Computed values

Compound, Symmetry, Case, Theory, Remark, Result, experiment
BaHfSe3, Pnma, -, r2SCAN+rVV10, -, bulk modulus B0 68 GPa, -
pyrite-type SiN2, -, -, PBE, -, total magnetic moment per atom 0.00 Bohr magnetons per atom, -
WOCl3, No. 102, -, HSE06, -, theoretical bandgap energy 1.31 eV, -
TaSeBr, No. 2, -, r2SCAN, -, cell volume per atom 25.4 Å^3/atom, -
AcPO4, No. 180, -, HSE06, -, theoretical bandgap energy 6.61 eV, -
L12 Al3Y, -, -, r2SCAN, -, modulus of elasticity in shear 70.5 GPa; tensile modulus 165 GPa, -
SrAg2SiTe4, No. 23, -, r2SCAN, -, heat of formation -0.57 eV/atom, -
Fe3Mn3SiP2, No. 174, -, r2SCAN, -, cell volume per atom 11.6 Å^3/atom, -
OsFeF6, No. 2, -, r2SCAN+rVV10, -, total magnetic moment per atom 0.00 Bohr magnetons per atom, -
Sr3SbO, No. 221, -, PBE, -, mass density 4.91 g/cm^3; formation energy ΔEcp relative to the most competing phases 128 meV atom⁻¹; cohesion energy 3.65 eV/atom; Fermi-level density of states 0.58 per eV per atom, -
Mg8Tm, No. 162, -, r2SCAN, 4f moments left out, total magnetic moment per atom 0.00 Bohr magnetons per atom, -
Co4TaP2, No. 136, -, r2SCAN, -, total magnetic moment per atom 0.65 Bohr magnetons per atom, -
KB2AsO6, No. 9, -, HSE06, -, theoretical bandgap energy 4.54 eV, -
Pt2Rh2Mg7Sb4, No. 160, -, "a learned potential, on a structure that the potential relaxed and DFT didn't", -, "MLIP-relaxed volume (no DFT relaxation) 18.92 Å^3/atom; energy of formation ΔEf from a machine-learned interatomic potential at the geometry optimized with that potential rather than DFT -0.419 eV/atom; machine-learned force field energy above the hull of competing phases (MLFF-optimised geometry, not optimised by DFT) 211 meV atom⁻¹", -
Cu3Al, I4/mmm, (110) surface, r2SCAN, -, γ_surf 1.84 J m-2, -
CoKO2, No. 19, -, r2SCAN+U, -, mass density 3.45 g/cm^3, "CoKO2 (tetragonal, P4/nmm): density = 3.65 g/cm³ (powder, directly measured, not X-ray density)"
VAg3Se4, No. 215, -, PBE, -, theoretical smallest direct gap 0.72 eV, -
AlAgCs2C6, No. 38, -, r2SCAN, -, cell volume per atom 22.8 Å^3/atom, -
spinel Mn2CaO4, No. 141, start: r²SCAN, spin-polarised G0W0 from r2SCAN (with PBEsol+U's spin-orbit coupling added), -, G0W0 quasiparticle band gap including spin-orbit coupling (r2SCAN starting point) 2.95 eV; energy separation between spin-up and spin-down conduction band minima from single-shot GW on r2SCAN with SOC 0.00 eV; position of the lowest empty d state relative to the CBM from r²SCAN-based G₀W₀ with spin-orbit coupling 0.00 eV, -
Ag4KF4, No. 87, -, r2SCAN, -, heat of formation -1.48 eV/atom, -
NiPtB2O6, No. 148, -, PBE, -, cell volume per atom 9.3 Å^3/atom, -
Bi3RhLi, No. 197, -, r2SCAN+D4, -, total magnetic moment per atom 0.00 Bohr magnetons per atom, -
FeY2Br2, No. 166, NM calculation, r2SCAN+rVV10, -, cell volume per atom 25.5 Å^3/atom, -
CoSrO2, No. 122, -, r2SCAN+U, -, mass density 5.26 g/cm^3, -
perovskite SrHfS3, Pnma, -, r2SCAN+D3, -, cell volume per atom 22.9 Å^3/atom, -
Al2La3, No. 164, -, r2SCAN, -, cell volume per atom 31.1 Å^3/atom, -
AgTiF6, C2, -, r2SCAN+U, the magnetic order is undecided, largest site-resolved magnetic moment 0.52 Bohr magnetons; saturation magnetic polarisation Js 0.10 T; magnetic energy difference ΔE = E_other − EFM (lowest-energy other order) 0.0 meV per magnetic atom, -
Au3P3H4, No. 15, start: HSE06, G0W0 from HSE06, -, smallest direct quasiparticle gap from G0W0 on top of HSE06 4.21 eV; Eg^dir − Eg (HSE06+G0W0) 0.37 eV, -
Li2NiCoO4, Imma, -, r2SCAN, the magnetic order is undecided, total magnetic moment per atom 0.12 Bohr magnetons per atom, -
Li7ONTe, No. 46, -, HSE06, -, theoretical bandgap energy 3.55 eV, -
Al2Mn2Si, No. 129, -, r2SCAN, -, cell volume per atom 13.8 Å^3/atom, -
Re2TlNaO8, No. 82, -, HSE06, -, theoretical smallest direct gap 4.20 eV, -